According to DFT (PBEsol), LiThNSe [R-3m] has a mean atomic volume of 18.6 A^3/atom.
According to MACE-MPA-0 (machine-learned potential), TaRu3AlZn [I4/mmm] has a mean atomic volume of 14.6 A^3/atom.